DFT results

When the reaction Ni(acac)2* → Ni(acac)* + acac* on Al/Ni-terminated NiAl(110) precovered with 1.8 acac per nm² (1.64 nm² cell, acac: acetylacetonate) is calculated with rev-vdW-DF2 (remark: DFT didn't follow the whole path), the dTS(Ni-O), breaking bond is 2.75 Å, the abs(ν_imag) at the TS, rigid slab is 61 1/cm, the Q_ads^TS (Bader, net) is -1.84 e and the E_ZPE(TS) − E_ZPE(IS) is -0.02 eV.
When the reaction Ni(CH3C(O)CHC(CH2)O)(acac)* → Ni(acac)* + CH3C(O)CHC(CH2)O* on Ni(111) (acac: acetylacetonate) is calculated with rev-vdW-DF2, the dTS(Ni-O), breaking bond is 2.53 Å, the abs(ν_imag) at the TS, rigid slab is 47 1/cm, the Q_ads^TS (Bader, net) is -0.99 e and the E_ZPE(TS) − E_ZPE(IS) is -0.03 eV.
We ran rev-vdW-DF2 on the reaction Ni(CH3N(CH3)CH2C(CH3)O)(dmap)* → Ni(dmap)* + CH3N(CH3)CH2C(CH3)O* on Si-terminated NiSi2(111) (dmap: 1-dimethylamino-2-propoxide) and found that its dTS(Ni-O), breaking bond is 2.02 Å, its abs(ν_imag) at the TS, rigid slab is 76 1/cm, its Q_ads^TS (Bader, net) is -1.71 e and its E_ZPE(TS) − E_ZPE(IS) is -0.03 eV.